Simulation summary

Within PET-OMAD-S (machine-learned potential), an isolated sheet of ordered WTe1.5S0.5 is found to have a formation energy of -0.22 eV/atom. An isolated sheet of monoclinic ZrSnS2Se2 (Pm) (1-layer) was studied in PBE+D3(BJ), where its formation energy equals -0.84 eV/atom. MgZn2-type ZrRu2 was studied in SevenNet-0 (machine-learned potential), where its formation energy equals -0.37 eV/atom. 3R-molybdenum disulfide (R3m) was studied in DFT (LDA) (remark: doubtful: it includes the strain energy of another functional's geometry), where its formation energy equals -1.10 eV/atom. When MoS2 (P63/mmc) is measured, the formation enthalpy is -64.96 kcal/mol. orthorhombic Mg2BiSb3O12 (Cmm2) was studied in DFT (LDA) (remark: doubtful: it includes the strain energy of another functional's geometry), where its formation energy equals -2.03 eV/atom. monoclinic Cd4MgZn3Se3Te5 (Pm) was studied in DFT-r2SCAN, where its formation energy equals -0.70 eV/atom. PbFCl-type zirconium oxysulfide was studied in SevenNet-0+D3(BJ) (machine-learned potential), where its formation energy equals -2.61 eV/atom. Within MACE-MPA-0 (machine-learned potential), tetragonal hafnium niobium carbide (HfNbC2) (P4/mmm) is found to have a formation energy of -0.80 eV/atom. Within DFT-r2SCAN, monoclinic indium aluminum gallium antimonide (In8AlGaSb10) (Cm) is found to have a formation energy of -0.24 eV/atom. monoclinic GeCSi10 (Cm) was studied in DFT-PBEsol (remark: doubtful: it includes the strain energy of another functional's geometry), where its formation energy equals 0.13 eV/atom. tetragonal Mn2ZnAl intermetallic (P4/mmm) was studied in DFT-PBEsol, where its formation energy equals -0.06 eV/atom. rhombohedral BiAsFeAlO6 (R3) was studied in LAK (remark: doubtful: it includes the strain energy of another functional's geometry), where its formation energy equals -1.89 eV/atom. Within DFT-r2SCAN, CdGeSe2 (R3m) (remark: doubtful: it includes the strain energy of another functional's geometry) is found to have a formation energy of -0.25 eV/atom. monoclinic Ga2AlInAs2Bi2 (Pm) was studied in PBE+D3, where its formation energy equals -0.14 eV/atom. Within PET-OMat-S (machine-learned potential), trigonal niobium molybdenum nitride (NbMoN2) (P3m1) is found to have a formation energy of -0.76 eV/atom. Ti4Al2CN (P-3m1) was studied in PET-OMat-S (machine-learned potential), where its formation energy equals -0.97 eV/atom.